Q: What does r²SCAN on r²SCAN+rVV10 geometries give for a surface Si atom (bonded to 3 Si, and to Si of the adsorbate; 0.3 Å below the adsorbate-free surface's top heavy atom) beside reacted trisilylamine (split into H8NSi3 (on Si) and H (on Si)) on p(2×2) asymmetric-dimer reconstruction of clean Si(100) (coverage 0.85 per nm²) (remark: other products may be lower)?
A: The net Bader charge of the silicon atom in the ground state is 0.12 e and the Bader charge on Si in the core-hole state, including the charge of the hole is -1.51 e.

Task: estimate the DFT-PBEsol result for layer-ordered wurtzite AlN with Sc on 33.3% of cation sites, all in every second (0001) cation layer (stress-free, Al32Sc16N48 cell).
Answer: lattice parameter a 3.256 Å and unit-cell edge c 5.053 Å

Q: What does RPBE ΔSCF on r²SCAN+rVV10 geometries give for a Si atom (in C3H9Si; bonded to 3 C, and to O of the surface) of reacted SiHMe3 (split into C3H9Si (on O) and H (on Mo)) on Mo(110) slab with a p(2×1) array of O adatoms in threefold-coordinated hollows (½ monolayer) (coverage 0.89 per nm²) (remark: its lab check passed, but had no case like this; other products may be lower)?
A: The silicon 2p3/2 electron binding energy below the Fermi level after calibration against a single experimental peak is 100.94 eV.

Task: estimate the LDA on r²SCAN geometries result for the (0001) 1SSF(3,1) in hexagonal SiC [#186] (4H polytype, Zhdanov numbers counted towards the Si face, under 2% tensile biaxial strain in the plane) (remark: not checked against measurements).
Answer: fault energy per unit area 16.6 mJ/m²

Task: estimate the scalar-relativistic r²SCAN result for an isolated pair of neutral Mo and Ba atoms (lowest electronic state found).
Answer: energy of the highest occupied orbital at an internuclear distance of 2.4 Å -3.06 eV and energy of the highest occupied orbital at an internuclear distance of 2.6 Å -3.10 eV

Task: estimate the DFT-r2SCAN result for the Ti_Hf–H_i complex in monoclinic HfO2 [#14] (charge +1) (remark: such values missed their lab check, which had only other elements; the frozen core may make Hf's shifts 10 to 20% too large).
Answer: Hf 4f initial-state CLS (binding-energy scale, perfect-crystal reference) of one atom at a distance of 2.9 Å from the defect centre 0.37 eV, Hf 4f initial-state CLS (binding-energy scale, perfect-crystal reference) of one atom at a distance of 3.2 Å from the defect centre 0.41 eV and Hf 4f initial-state CLS (binding-energy scale, perfect-crystal reference) of one atom at a distance of 3.4 Å from the defect centre 0.10 eV

Task: estimate the r²SCAN+rVV10 result for the reaction triazole → C2H2N3* + H* (by N-H scission; triazole = 1,2,4-triazole) on bare W(110) slab (1.13 nm² cell).
Answer: dTS(N–H) of the bond cleaved in the reaction 1.35 Å and TS imaginary frequency (lower bound) 1383 cm⁻¹

Q: What does LAK on r²SCAN geometries give for an O atom (bonded to 4 Zn; 3.21 Å from the defect) at an O vacancy (charge 0; the missing O was bonded to 1 In, 1 Ga and 1 Zn; nearest metals Ga at 1.7 Å, Zn at 1.8 Å, In at 2.4 Å, Zn at 3.2 Å and In at 3.4 Å) in amorphous InGaZnO4 (remark: such values missed their lab check; a learned potential made the glass)?
A: The C_Q(¹⁷O) is 1.60 MHz.

Q: What does r²SCAN ΔSCF give for the C_O–Ge_Ga complex in monoclinic Ga2O3 (charge +1, on the O site with 3 Ga at 1.84 to 1.94 Å and the Ga site with 4 O at 1.84 to 1.87 Å, atom: Ga with 5 O at 1.95 to 2.20 Å and 1 C at 2.00 Å, 2.0 Å from the defect) (remark: such values missed their lab check, which had only other elements)?
A: The ΔEB(Ga 2p) relative to the same site in the perfect lattice is -0.08 eV, the Ga 2p core-level binding energy shift relative to the average over Ga sites in the perfect crystal is -0.12 eV, the Ga 2p initial-state CLS vs. the equivalent site in defect-free bulk is 0.14 eV and the final-state term of the Ga 2p CLS (referenced to the equivalent site in the defect-free bulk) is -0.22 eV.

Task: estimate the ωB97M-V//ωB97X-D3(BJ) result for the gas-phase dissociation tBu → Me2C=CH2 + H (parent molecule: tert-butyl radical) (remark: not checked against measurements).
Answer: bond strength (BDE, 0 K) 1.52 eV

Task: estimate the ωB97X-D3(BJ) result for the transition state of the gas-phase reaction HCl + Si(NH2)3 → H + SiCl(NH2)3 (doublet path; second reactant: a molecular model of a K centre, which is a threefold Si with an unpaired electron; surface modeled: silicon nitride).
Answer: r(H–Cl) for the bond being broken 1.43 Å, Mayer bond order for the H-Cl bond being cleaved 0.63, forming Si–Cl bond length 2.50 Å and Mayer bond order of the forming Si-Cl bond 0.57

Task: estimate the ωB97X-D3(BJ) result for gaseous AuMe(CNMe)⁺ (doublet, cation of: methyl(methyl isocyanide)gold).
Answer: Hirshfeld partial charge on gold 0.51 e, methyl ligand Hirshfeld charge q(Me) 0.16 e, Hirshfeld charge on the methyl isocyanide ligand 0.34 e, Au Hirshfeld spin population 0.43, integrated Hirshfeld spin density on the methyl group 0.56 and Hirshfeld spin population on the methyl isocyanide ligand 0.02

Task: estimate the r²SCAN+rVV10 result for the reaction MoF6 → MoF5* + F* (dissociative adsorption) on uncovered Ir(111) surface (1.02 nm² cell) (remark: other bonds change too).
Answer: TS bond length of the Mo–F bond that is cleaved 2.68 Å and lower limit of the transition-state imaginary frequency 102 cm⁻¹

Task: estimate the DFT-r2SCAN result for Li_Ru in hexagonal Ru [#194] (remark: not checked against measurements).
Answer: E_sol(Li) vs. bulk Li 1.04 eV

Q: What does r²SCAN+rVV10 give for magnesium substituted on the hafnium site at the 180° domain wall on (010) in ferroelectric Pca2_1 HfO2 (with the tetragonal pattern reversed and the polar layers in register, which is locally Pbca, charge -2, defect at (0, 0, 0) of the non-polar parent's cell, one defect per 53 Å² of wall)?
A: The shortest bond distance around Mg at the energetically preferred domain-wall site is 2.05 Å, the Mg Bader charge at the energetically favoured wall site is 1.78 e, the d_min(Mg) in the preferred domain is 2.04 Å and the Bader charge on Mg in the energetically favoured domain is 1.78 e.

Task: estimate the r²SCAN+rVV10 result for an inhibitor layer of benzenethiol (bound by PhSH → C6H5S* + ½ H2) on TiN (100), bare (1.78 nm² cell) (remark: this method missed its lab check on layers' densities and losses).
Answer: saturation coverage θ_sat (filled until no sites remain or further molecules gain over 1.1 eV less than the first) 2.8 molecules per nm²

Task: estimate the rev-vdW-DF2 result for CN(ads) on tetragonal WSi2(112), Si termination (1.24 nm² cell) (remark: not checked against measurements; the surface itself rearranges).
Answer: integral formation energy per adsorbate at 4.8 nm⁻² coverage, vs. CH4(g), NH3(g) and H2(g) 2.45 eV and integral formation energy per adsorbate at 9.6 nm⁻² coverage, vs. CH4(g), NH3(g) and H2(g) 2.69 eV

Task: estimate the HSE06-D3(BJ)//r²SCAN+rVV10 result for the reaction butanal → C4H7O* + H* (by C-H scission) on native oxide of tungsten, modeled as amorphous WO3 with 4.1 OH per nm² (1.46 nm² cell) (remark: not checked against measurements; one patch of a glass that a learned potential made).
Answer: reaction energy from the separated reactants to the adsorbed products -0.57 eV

Task: estimate the HSE06 (partly with r²SCAN force constants) + T-matrix and Boltzmann transport result for N on O's site in α-Al2O3 [R-3c] (charge -1, no free-carrier scattering, 1e20 defects/cm³) (remark: the same calculation in r2SCAN missed its lab check on dopants that give free carriers; the defect's scattering is probably a little low).
Answer: in-plane (⊥ c) lattice thermal conductivity at 300 K 35.5 W/mK and phonon thermal conductivity parallel to the c-axis at T = 300 K 37.2 W/mK

Q: What does transition-state theory on PBE0-D3(BJ) with Lindemann falloff give for the gas-phase reaction cyclo[CH(SiH3)CHCHCHCH] → CpH + SiH2 (remark: the same calculation in ωB97M-V missed its lab check on main-group rates)?
A: The log₁₀ of the unimolecular rate constant k_uni (s⁻¹) at 300 °C in 100 Pa of N2 is -10.6.

Task: estimate the DD-RSH-CAM result for interstitial C in ZrO2 [Pca21] (remark: a lower state may be missing; this method missed its lab check).
Answer: charge-state transition level (4+/2+) referenced to the VBM 3.63 eV, charge-state transition level (4+/2+) under the CBM 2.84 eV, charge-state transition level (2+/0) referenced to the VBM 4.11 eV, charge-state transition level (2+/0) under the CBM 2.35 eV, charge-state transition level (0/2-) referenced to the VBM 4.14 eV and charge-state transition level (0/2-) under the CBM 2.33 eV

Task: estimate the harmonic transition-state theory on optB88-vdW//rev-vdW-DF2 result for the reaction Al(CH3CH(CH2)CH3)3F* → Al(CH3CH(CH2)CH3)3* + F* on Al-terminated Al3Ti(110) (remark: the same calculation in rev-vdW-DF2 missed its lab check on barriers; only an estimate, as no saddle converged).
Answer: log10 kf(200 °C) in s⁻¹ 4.8, log10 kf(300 °C) in s⁻¹ 6.3, log10 kf(400 °C) in s⁻¹ 7.4 and log10 of the reverse rate constant in s⁻¹ at 300 °C, per site at unit coverages 12.5

Q: What does optB88-vdW//rev-vdW-DF2 give for the reaction Al(CH3CH(CH2)CH3)3(g) + CoH(PF3)4(g) → CoAl(s) + 3 CH3C(CH2)CH3(g) + 4 PF3(g) + 2 H2(g) (remark: this method missed its lab check, putting depositions too far uphill)?
A: The E_elec(products) − E_elec(reactants) is 3.04 eV, the ΔG at 200 °C with each gas at 1 bar is -2.70 eV, the ΔG at 300 °C with each gas at 1 bar is -3.75 eV and the ΔG at 400 °C with each gas at 1 bar is -4.79 eV.

Q: What does ωB97X-D3(BJ) give for gaseous TaCl2Br⁺ (doublet, cation of: bromodichlorotantalum)?
A: The Ta–Cl distance (center to ligand) is 2.204 Å, the internuclear separation R(Ta–Br) is 2.340 Å, the angle Br-Ta-Cl is 120 ° and the Cl-Ta-Cl bond angle is 120 °.